r2SCAN predicts that MnN<sub>4</sub>Na<sub>2</sub>U (space group P2/m) has a CBM effective mass of 1.90 m₀.
r2SCAN+rVV10 gives C<sub>7</sub>H<sub>6</sub>O<sub>2</sub>S<sub>5</sub> (space group P2<sub>1</sub>) a CBM effective mass of 7.40 m₀.
r2SCAN+U predicts that BiMn<sub>2</sub>O<sub>8</sub>Pa (space group I-4m2) has a CBM effective mass of 9.70 m₀.
r2SCAN predicts that CdF<sub>6</sub>K<sub>4</sub> (space group R-3c) has a CBM effective mass of 0.59 m₀.
r2SCAN+rVV10 predicts that LiOSSb (space group Pca2<sub>1</sub>) has a CBM effective mass of 0.43 m₀.
r2SCAN predicts that CuScSe<sub>2</sub> (space group C2/m) has a CBM effective mass of 0.51 m₀.
r2SCAN predicts that lanthanum orthotantalate (space group Cmc2<sub>1</sub>) has a CBM effective mass of 1.60 m₀.
r2SCAN+rVV10 predicts that TmAgP2Se6 (space group P-31c) has a CBM effective mass of 1.40 m₀.
r2SCAN gives AgF<sub>8</sub>Li<sub>2</sub>Pt (space group Cmmm) a CBM effective mass of 24.00 m₀.
r2SCAN+rVV10 predicts that As<sub>6</sub>HfPu<sub>2</sub>Sr<sub>3</sub> (space group C2/m) has a CBM effective mass of 14.00 m₀.
r2SCAN gives H<sub>7</sub>Mg<sub>2</sub>NaRb<sub>2</sub> (space group I4/mmm) a CBM effective mass of 0.78 m₀.
r2SCAN+rVV10 predicts that Rb2MgCdCl6 (space group R-3m) has a CBM effective mass of 0.52 m₀.